Relaxed structures from a DFT study of interstitial O at the threading mixed (a+c) dislocation in GaN (P63mc)

They can include metastable forms and reference structures, such as a clean host or a free molecule. Learned potentials proposed many of the starting structures, and made any amorphous part.

The defect in the dipole's cell (Ga336N336O, charge -1, net moment 1 μB), relaxed in r2SCAN:
673
Lattice="19.2073 -19.3712 2.4399 18.9034 19.3712 -3.2153 0 0 10.3674" pbc="T T T"
N 21.73 9.205 -1.763
N 16.996 11.975 -1.833
N 23.361 11.984 -1.774
N 20.202 11.972 -1.73
N 15.602 14.801 -1.668
Ga 13.697 10.161 -1.553
N 18.793 14.756 -1.601
N 21.963 14.752 -1.605
Ga 28.054 7.447 -1.493
Ga 26.466 10.154 -1.359
N 20.66 17.53 -1.394
N 17.491 17.56 -1.384
Ga 16.918 10.103 -1.256
Ga 15.381 12.913 -1.253
Ga 24.932 7.411 -1.194
Ga 23.321 10.147 -1.165
Ga 24.959 12.907 -1.167
Ga 26.64 4.7 -1.126
Ga 18.563 7.342 -1.135
Ga 21.775 7.379 -1.08
Ga 20.138 10.122 -1.13
Ga 18.609 12.886 -1.088
Ga 21.803 12.897 -1.063
Ga 20.345 4.608 -0.918
Ga 23.524 4.64 -0.944
Ga 17.229 15.69 -0.906
Ga 20.407 15.666 -0.894
Ga 28.613 2.076 -0.837
Ga 32.182 1.226 -0.657
Ga 22.299 1.864 -0.651
Ga 25.46 1.907 -0.719
Ga 19.11 18.449 -0.673
Ga 35.343 0.998 -0.62
Ga 19.137 1.824 -0.634
Ga 30.324 -0.58 -0.512
Ga 27.352 -0.821 -0.405
N 7.086 4.634 -0.281
N 32.614 4.829 -0.323
Ga 12.852 0.538 -0.127
Ga 34.17 3.781 -0.114
N 10.36 4.572 -0.114
N 8.863 7.383 -0.078
Ga 9.889 0.839 0.036
Ga 6.743 0.909 0.05
Ga 29.489 -3.59 0.138
Ga 3.58 0.917 0.069
N 10.521 10.181 0.066
N 31.363 -4.408 0.152
N 12.126 7.317 0.212
Ga 16.787 -3.798 0.311
Ga 5.451 3.691 0.269
Ga 8.661 3.662 0.332
N 29.56 4.807 0.31
N 13.728 4.405 0.406
Ga 7.213 6.462 0.446
N 13.734 10.168 0.421
N 27.995 7.466 0.451
Ga 11.933 3.574 0.558
Ga 10.433 6.411 0.632
N 15.338 7.28 0.593
N 26.42 10.177 0.587
Ga 31.303 -6.335 0.681
N 12.207 -4.775 0.732
Ga 31.217 4.106 0.724
N 16.934 10.115 0.709
N 15.388 12.948 0.71
Ga 15.401 -6.588 0.835
N 26.611 4.68 0.817
N 18.577 7.326 0.828
N 24.907 7.41 0.752
N 20.132 10.129 0.827
N 23.295 10.159 0.786
N 24.911 12.94 0.782
N 10.651 -7.439 0.895
N 17.131 4.504 0.924
Ga 29.622 6.603 0.924
N 21.773 7.369 0.874
Ga 12.085 9.202 0.853
N 18.593 12.91 0.871
N 21.77 12.922 0.891
N 20.367 4.578 1.042
N 23.531 4.618 1.007
Ga 13.68 6.29 1.016
N 17.152 15.717 1.045
Ga 13.851 -9.269 1.082
N 33.541 -1.662 1.087
N 28.643 2.001 1.114
Ga 28.032 9.265 1.078
Ga 13.688 12.05 1.079
N 20.351 15.7 1.059
N 7.565 -7.395 1.249
Ga 13.848 -4.065 1.189
N 25.483 1.872 1.236
Ga 15.284 9.174 1.195
Ga 12.283 -6.588 1.342
N 9.238 -4.672 1.278
Ga 33.234 -3.548 1.326
N 35.367 1.025 1.341
N 32.232 1.3 1.294
N 16.006 1.64 1.346
N 19.161 1.781 1.324
N 22.323 1.832 1.305
Ga 26.521 6.521 1.322
N 19.056 18.486 1.282
N 30.306 -0.588 1.398
Ga 28.226 3.836 1.417
Ga 16.96 6.4 1.405
Ga 18.525 9.194 1.417
Ga 24.896 9.238 1.353
Ga 16.949 11.973 1.387
Ga 10.7 -9.244 1.512
N 6.184 -4.616 1.513
N 27.351 -0.858 1.539
Ga 23.387 6.473 1.521
Ga 21.734 9.218 1.467
Ga 20.177 11.97 1.496
Ga 23.359 11.983 1.46
Ga 15.435 14.795 1.467
N 11.208 -1.989 1.568
N 21.064 -0.963 1.637
N 24.219 -0.926 1.587
Ga 15.6 3.514 1.579
Ga 20.202 6.446 1.55
Ga 18.729 14.739 1.613
Ga 21.928 14.74 1.623
N 8.072 -1.854 1.695
N 14.761 -1.363 1.701
N 17.893 -1.054 1.712
Ga 18.812 3.653 1.737
Ga 25.151 3.731 1.67
Ga 9.176 -6.511 1.792
N 4.917 -1.837 1.781
Ga 35.181 -0.85 1.805
N 12.832 0.568 1.802
Ga 22.004 3.696 1.758
N 34.157 3.852 1.822
Ga 17.437 17.536 1.845
Ga 20.617 17.511 1.831
Ga 10.84 -3.827 1.858
N 23 -3.713 1.903
N 26.184 -3.679 1.894
Ga 32.123 -0.607 1.893
Ga 27.147 1.031 1.936
N 19.857 -3.748 2
N 3.604 0.938 2.025
N 6.766 0.935 2.005
N 9.903 0.879 1.987
Ga 23.96 0.949 2.013
Ga 30.335 1.422 1.963
N 23.077 -14.731 2.128
N 24.806 -6.471 2.127
Ga 7.785 -3.713 2.149
N 29.435 -3.587 2.072
Ga 17.663 0.833 2.094
Ga 20.798 0.911 2.059
Ga 33.841 2.003 2.116
N 19.912 -14.722 2.201
N 24.83 -11.98 2.242
N 23.267 -9.235 2.241
N 21.616 -6.492 2.166
N 28.047 -6.442 2.244
N 16.764 -3.88 2.247
Ga 14.653 0.579 2.246
N 5.476 3.712 2.227
N 21.636 -11.986 2.268
N 26.482 -9.217 2.288
Ga 4.661 -3.697 2.278
Ga 22.697 -1.841 2.346
Ga 25.855 -1.796 2.309
Ga 29.012 -1.689 2.266
N 8.693 3.695 2.295
N 16.794 -14.658 2.398
N 18.483 -11.97 2.439
N 20.096 -9.25 2.353
N 18.474 -6.536 2.364
Ga 19.543 -1.883 2.421
Ga 12.882 -1.402 2.407
Ga 9.715 -1.005 2.393
N 7.233 6.476 2.406
Ga 19.617 -18.446 2.549
Ga 16.386 -2.035 2.527
Ga 3.369 -0.927 2.514
Ga 6.536 -0.934 2.466
N 11.966 3.596 2.515
N 31.1 3.732 2.53
N 16.947 -9.25 2.623
N 31.351 -6.38 2.62
Ga 24.629 -4.594 2.61
N 10.47 6.427 2.599
Ga 21.483 -15.688 2.735
Ga 21.47 -4.627 2.662
Ga 27.843 -4.535 2.667
Ga 11.567 1.701 2.716
Ga 5.22 1.846 2.723
Ga 8.392 1.816 2.731
N 15.355 -11.919 2.765
Ga 23.23 -7.38 2.816
N 15.342 -6.558 2.774
Ga 18.38 -4.684 2.847
Ga 2.05 1.842 2.752
N 12.12 9.195 2.826
Ga 18.346 -15.672 2.852
Ga 20.067 -12.922 2.947
Ga 23.226 -12.914 2.851
Ga 21.697 -10.16 2.929
Ga 24.872 -10.136 2.892
Ga 20.085 -7.415 2.939
Ga 26.433 -7.344 2.855
Ga 7.103 4.607 2.942
Ga 32.688 4.677 2.906
N 29.569 6.506 2.86
Ga 28.084 -10.124 3.013
N 13.795 -9.238 3.023
N 13.727 -3.775 3.006
N 13.742 6.299 2.994
N 27.986 9.224 3.018
Ga 18.555 -10.167 3.12
Ga 29.68 -7.295 3.104
Ga 10.365 4.532 3.099
Ga 8.85 7.37 3.142
N 13.695 12.099 3.054
Ga 16.943 -12.888 3.189
N 12.213 -11.892 3.223
Ga 16.971 -7.439 3.235
Ga 31.241 -4.491 3.208
N 15.311 9.182 3.167
N 12.22 -6.527 3.282
Ga 15.316 -4.722 3.328
N 33.086 -3.581 3.266
N 26.465 6.477 3.265
N 24.868 9.222 3.299
Ga 10.475 10.182 3.284
N 28.128 3.74 3.352
N 16.985 6.383 3.371
Ga 12.085 7.304 3.422
N 18.539 9.193 3.378
N 21.727 9.209 3.42
N 16.971 11.997 3.352
N 23.358 11.986 3.41
Ga 15.425 -10.137 3.459
N 10.644 -9.208 3.454
N 15.541 3.523 3.519
N 20.191 6.425 3.507
N 23.352 6.444 3.471
N 20.192 11.979 3.453
N 15.515 14.854 3.457
Ga 13.854 -12.778 3.629
N 25.081 3.683 3.616
Ga 13.763 4.423 3.641
Ga 29.766 4.697 3.572
Ga 13.672 10.19 3.623
N 18.774 14.765 3.571
N 21.955 14.755 3.575
Ga 13.845 -7.447 3.679
N 9.114 -6.466 3.736
N 35.109 -0.833 3.749
N 18.769 3.624 3.695
N 21.951 3.656 3.712
Ga 28.072 7.421 3.696
N 10.742 -3.74 3.793
N 32.089 -0.592 3.831
Ga 15.301 7.299 3.802
Ga 26.472 10.145 3.826
N 20.646 17.538 3.788
N 17.46 17.594 3.805
Ga 12.274 -10.11 3.885
N 27.052 0.978 3.893
N 30.233 1.284 3.878
Ga 16.906 10.117 3.923
Ga 15.35 12.953 3.907
Ga 12.356 -4.731 3.978
N 17.611 0.791 4.044
N 20.737 0.863 4.012
N 23.884 0.898 3.967
Ga 18.559 7.348 4.047
Ga 24.936 7.411 3.99
Ga 23.321 10.147 4.018
Ga 24.96 12.904 4.016
Ga 10.717 -7.423 4.14
N 7.714 -3.662 4.094
N 33.838 2.077 4.056
Ga 17.086 4.559 4.136
Ga 26.647 4.703 4.06
Ga 21.774 7.381 4.103
Ga 20.133 10.126 4.052
Ga 18.599 12.895 4.096
Ga 21.799 12.899 4.12
N 4.601 -3.657 4.229
N 28.91 -1.74 4.206
N 14.614 0.551 4.179
Ga 23.523 4.643 4.238
N 22.627 -1.893 4.299
N 25.778 -1.851 4.263
Ga 33.45 -1.766 4.285
N 12.824 -1.324 4.342
Ga 20.342 4.611 4.266
Ga 17.231 15.714 4.254
Ga 20.404 15.672 4.283
N 19.482 -1.939 4.375
N 9.654 -0.952 4.352
N 6.476 -0.887 4.421
Ga 28.58 2.066 4.362
N 19.64 -18.425 4.506
Ga 7.591 -7.396 4.492
Ga 9.266 -4.697 4.523
N 16.378 -2.115 4.477
N 3.313 -0.887 4.468
Ga 32.151 1.282 4.491
Ga 19.132 1.826 4.549
Ga 22.289 1.867 4.532
Ga 25.441 1.914 4.457
Ga 19.098 18.459 4.512
N 21.397 -4.674 4.611
N 24.548 -4.638 4.564
N 27.701 -4.599 4.597
Ga 30.305 -0.55 4.623
Ga 35.312 0.973 4.569
Ga 15.982 1.718 4.568
N 21.502 -15.668 4.689
Ga 6.171 -4.63 4.75
N 11.502 1.786 4.674
N 2.001 1.881 4.707
N 5.175 1.886 4.678
N 8.351 1.864 4.688
N 18.355 -15.648 4.8
N 23.233 -12.901 4.805
N 24.871 -10.139 4.849
N 23.195 -7.403 4.77
N 26.413 -7.37 4.817
N 18.291 -4.746 4.791
Ga 11.154 -2.075 4.802
Ga 24.182 -0.887 4.815
Ga 27.302 -0.794 4.764
N 32.565 4.772 4.833
N 20.059 -12.909 4.896
N 21.677 -10.162 4.88
N 20.032 -7.439 4.886
Ga 8.037 -1.887 4.922
Ga 14.729 -1.284 4.939
Ga 17.869 -0.994 4.934
Ga 21.034 -0.924 4.865
N 7.086 4.637 4.904
N 28.098 -10.138 4.978
N 30.822 -4.566 4.991
Ga 4.882 -1.858 5.009
N 16.915 -12.868 5.13
N 18.517 -10.169 5.064
N 29.669 -7.348 5.072
Ga 22.955 -3.681 5.131
Ga 26.108 -3.645 5.123
Ga 29.262 -3.543 5.116
Ga 12.85 0.54 5.057
Ga 34.165 3.79 5.07
N 10.36 4.576 5.07
N 8.869 7.395 5.11
N 16.897 -7.475 5.178
Ga 19.834 -3.711 5.235
Ga 9.887 0.84 5.22
Ga 6.739 0.909 5.234
Ga 18.095 -17.507 5.263
Ga 24.778 -6.443 5.35
N 15.193 -4.818 5.265
Ga 3.573 0.916 5.253
N 10.538 10.22 5.259
Ga 19.958 -14.762 5.437
Ga 23.11 -14.759 5.358
N 15.363 -10.163 5.4
Ga 21.609 -6.469 5.398
N 12.128 7.327 5.397
Ga 21.662 -11.999 5.501
Ga 24.838 -11.988 5.468
Ga 23.27 -9.226 5.471
Ga 26.467 -9.206 5.508
Ga 27.997 -6.381 5.451
Ga 16.78 -3.801 5.496
Ga 5.45 3.692 5.453
Ga 8.661 3.664 5.516
N 29.687 4.687 5.506
Ga 16.861 -14.718 5.634
N 13.777 -12.844 5.562
Ga 20.117 -9.246 5.59
N 13.767 -7.486 5.618
Ga 18.489 -6.514 5.606
N 13.725 4.408 5.589
Ga 7.217 6.468 5.63
N 28.029 7.425 5.632
N 13.746 10.179 5.598
Ga 18.528 -11.995 5.677
Ga 11.932 3.577 5.742
N 12.211 -10.147 5.824
Ga 10.436 6.417 5.816
N 15.339 7.281 5.775
N 26.434 10.161 5.77
Ga 16.987 -9.272 5.866
Ga 31.202 -6.219 5.85
N 12.204 -4.779 5.916
N 24.919 7.402 5.936
N 16.945 10.105 5.889
N 15.451 12.961 5.88
Ga 15.41 -11.977 6.018
Ga 15.397 -6.593 6.019
Ga 31.305 3.778 6.007
N 26.636 4.67 6.002
N 18.58 7.321 6.01
Ga 12.094 9.216 6.035
N 20.14 10.122 6.009
N 23.303 10.153 5.969
N 24.921 12.933 5.965
N 10.65 -7.448 6.079
N 17.131 4.504 6.107
Ga 29.661 6.513 6.083
N 21.777 7.367 6.057
N 18.62 12.906 6.056
N 21.784 12.918 6.074
N 33.529 -1.606 6.243
N 20.368 4.577 6.225
N 23.534 4.621 6.189
Ga 13.681 6.293 6.199
Ga 13.747 12.052 6.247
N 17.31 15.73 6.21
N 20.409 15.704 6.238
Ga 13.849 -9.279 6.267
N 32.005 1.882 6.289
N 28.628 1.971 6.315
Ga 28.047 9.234 6.255
N 7.566 -7.401 6.434
Ga 13.845 -4.069 6.374
N 25.456 1.888 6.414
Ga 15.292 9.171 6.377
Ga 12.288 -11.947 6.472
Ga 12.281 -6.593 6.527
N 9.236 -4.675 6.462
N 35.292 1.081 6.531
N 16.004 1.64 6.53
N 19.156 1.781 6.507
N 22.313 1.834 6.488
Ga 26.537 6.512 6.505
Ga 24.905 9.232 6.536
N 19.094 18.498 6.465
N 30.299 -0.533 6.559
Ga 28.265 3.817 6.591
Ga 16.962 6.398 6.588
Ga 18.534 9.186 6.6
Ga 16.982 11.952 6.566
Ga 23.37 11.976 6.643
Ga 10.705 -9.254 6.698
N 6.181 -4.617 6.697
N 27.267 -0.788 6.712
Ga 20.205 6.444 6.734
Ga 23.392 6.473 6.704
Ga 21.741 9.213 6.651
Ga 20.196 11.959 6.68
Ga 33.405 -3.428 6.778
N 11.206 -1.99 6.751
N 21.053 -0.963 6.821
N 24.194 -0.92 6.769
Ga 15.603 3.514 6.765
Ga 15.729 14.744 6.754
Ga 18.824 14.732 6.805
Ga 21.963 14.735 6.808
N 8.069 -1.855 6.878
N 14.759 -1.364 6.885
N 17.888 -1.055 6.896
Ga 18.813 3.653 6.921
Ga 22.006 3.698 6.941
Ga 25.156 3.741 6.852
Ga 9.177 -6.515 6.976
Ga 10.839 -3.829 7.041
N 28.887 -3.363 6.952
N 4.912 -1.836 6.964
Ga 35.138 -0.789 6.979
N 12.83 0.568 6.987
N 34.141 3.91 7.018
Ga 17.493 17.543 7.021
Ga 20.645 17.513 7.016
N 22.977 -3.713 7.087
N 26.12 -3.673 7.09
Ga 27.106 1.075 7.132
N 18.043 -17.467 7.218
N 19.847 -3.75 7.185
Ga 31.867 -1.28 7.234
N 3.594 0.94 7.209
N 6.762 0.936 7.188
N 9.901 0.879 7.171
Ga 20.792 0.912 7.243
Ga 23.948 0.954 7.198
Ga 30.338 1.341 7.151
N 23.075 -14.732 7.312
N 24.801 -6.472 7.311
Ga 7.784 -3.715 7.332
O 31.472 -3.179 7.279
Ga 17.661 0.832 7.278
Ga 33.732 2.069 7.279
N 19.908 -14.727 7.385
N 24.831 -11.978 7.426
N 23.267 -9.237 7.425
N 21.613 -6.494 7.35
N 28.05 -6.407 7.432
N 16.759 -3.883 7.432
Ga 28.903 -1.553 7.431
Ga 14.651 0.578 7.43
N 5.475 3.714 7.41
N 21.634 -11.988 7.452
N 20.093 -9.253 7.536
N 26.487 -9.212 7.472
N 18.469 -6.541 7.549
Ga 4.659 -3.697 7.46
Ga 22.682 -1.841 7.532
Ga 25.823 -1.787 7.494
N 8.692 3.696 7.479
N 16.795 -14.66 7.576
N 18.48 -11.973 7.621
Ga 19.536 -1.884 7.606
Ga 12.88 -1.403 7.59
Ga 9.714 -1.006 7.576
Ga 6.534 -0.934 7.649
N 7.237 6.483 7.59
Ga 19.604 -18.454 7.735
Ga 16.383 -2.037 7.711
Ga 3.364 -0.925 7.697
N 11.966 3.596 7.699
N 16.94 -9.258 7.807
Ga 21.457 -4.63 7.848
Ga 24.593 -4.599 7.8
N 10.472 6.429 7.783
Ga 21.48 -15.69 7.92
N 31.416 -6.24 7.873
Ga 27.773 -4.541 7.902
Ga 11.566 1.701 7.899
Ga 2.038 1.845 7.935
Ga 5.215 1.847 7.906
Ga 8.39 1.816 7.914
N 31.078 3.857 7.88
Ga 18.338 -15.681 8.034
Ga 23.226 -12.914 8.034
N 15.34 -11.939 7.955
Ga 23.228 -7.383 7.999
Ga 26.439 -7.342 8.03
N 15.339 -6.562 7.958
Ga 18.374 -4.688 8.031
N 29.544 6.561 8.023
N 12.134 9.196 8.008
Ga 20.064 -12.926 8.13
Ga 21.696 -10.162 8.113
Ga 24.876 -10.134 8.075
Ga 20.083 -7.418 8.122
Ga 7.104 4.611 8.125
Ga 32.667 4.762 8.102
Ga 28.097 -10.105 8.196
N 13.79 -9.246 8.206
N 13.726 -3.779 8.19
N 13.744 6.297 8.178
N 27.978 9.242 8.197
N 13.771 12.05 8.218
Ga 18.553 -10.169 8.303
Ga 29.725 -7.234 8.272
Ga 10.365 4.533 8.282
Ga 8.855 7.377 8.324
N 15.328 9.165 8.35
Ga 16.94 -12.891 8.374
N 12.214 -11.907 8.405
Ga 16.967 -7.445 8.418
N 12.219 -6.532 8.466
Ga 15.314 -4.726 8.513
N 28.12 3.736 8.531
N 26.463 6.477 8.451
N 24.868 9.222 8.483
Ga 10.496 10.189 8.464
Ga 15.416 -10.153 8.641
N 10.648 -9.218 8.637
N 16.99 6.377 8.555
Ga 12.088 7.301 8.605
N 18.548 9.184 8.562
Ga 31.782 -4.419 8.665
N 33.548 -3.507 8.695
N 15.544 3.522 8.704
Ga 29.703 4.78 8.744
N 20.194 6.421 8.691
N 23.352 6.441 8.655
Ga 13.828 -12.845 8.794
N 25.08 3.676 8.8
Ga 13.765 4.421 8.825
Ga 13.843 -7.455 8.862
N 9.119 -6.471 8.918
N 35.189 -0.781 8.929
N 18.772 3.621 8.88
N 21.954 3.654 8.896
N 10.745 -3.743 8.976
N 32.115 -0.662 9.029
Ga 15.307 7.289 8.988
Ga 12.274 -10.129 9.071
N 27.083 0.972 9.093
N 30.282 1.264 9.093
Ga 12.356 -4.735 9.161
N 17.616 0.791 9.228
N 20.745 0.862 9.197
N 23.899 0.896 9.154
N 33.819 2.077 9.238
Ga 10.719 -7.431 9.323
N 7.723 -3.664 9.277
Ga 17.09 4.555 9.321
N 4.624 -3.658 9.41
N 28.972 -1.787 9.387
N 14.616 0.55 9.362
N 22.647 -1.893 9.486
N 25.813 -1.85 9.45
Ga 33.594 -1.706 9.521
N 12.827 -1.326 9.526
N 9.658 -0.953 9.535
N 19.491 -1.938 9.56
N 6.484 -0.887 9.604
N 19.612 -18.414 9.693
Ga 7.6 -7.408 9.673
Ga 9.271 -4.702 9.706
N 16.384 -2.114 9.661
N 3.331 -0.884 9.651
N 21.42 -4.669 9.798
N 24.608 -4.631 9.757
Ga 15.985 1.716 9.752
N 21.498 -15.665 9.872
Ga 6.186 -4.636 9.933
N 27.895 -4.567 9.856
N 11.504 1.784 9.857
N 2.011 1.885 9.889
N 5.18 1.886 9.861
N 8.354 1.863 9.871
N 18.346 -15.634 9.982
N 23.236 -12.899 9.988
N 24.879 -10.132 10.033
N 23.209 -7.397 9.953
N 26.438 -7.357 9.994
N 18.302 -4.741 9.975
Ga 11.157 -2.077 9.985
Ga 21.046 -0.925 10.049
Ga 24.205 -0.89 10.002
N 20.062 -12.905 10.079
N 21.683 -10.158 10.063
N 20.04 -7.434 10.069
Ga 8.043 -1.889 10.105
Ga 14.733 -1.283 10.122
Ga 17.875 -0.994 10.118
N 18.523 -10.162 10.248
N 28.114 -10.119 10.161
N 29.731 -7.299 10.239
Ga 4.895 -1.859 10.192
N 16.921 -12.852 10.315
Ga 22.986 -3.68 10.318
Ga 26.181 -3.634 10.314
Ga 18.061 -17.487 10.444
N 16.903 -7.466 10.36
N 15.199 -4.813 10.449
Ga 19.848 -3.709 10.418
Ga 23.108 -14.757 10.541
Ga 24.794 -6.441 10.537
Ga 19.955 -14.758 10.619
N 15.37 -10.142 10.581
Ga 21.619 -6.466 10.582
N 13.78 -12.789 10.735
Ga 21.664 -11.996 10.685
Ga 24.841 -11.984 10.652
Ga 23.275 -9.223 10.655
Ga 26.474 -9.201 10.696
Ga 28.026 -6.406 10.656
Ga 16.856 -14.699 10.822
Ga 20.123 -9.242 10.773
N 13.77 -7.478 10.802
Ga 18.496 -6.509 10.788
Ga 18.534 -11.987 10.861
N 12.21 -10.127 11.01
Ga 16.994 -9.261 11.048
Ga 15.416 -11.953 11.188
Ga 12.275 -11.926 11.645
N 18.06 -17.446 12.397
